crystal; space group; functional; volume per atom [A^3/atom]
YSc₂Ni; Pnma; r2SCAN; 22.6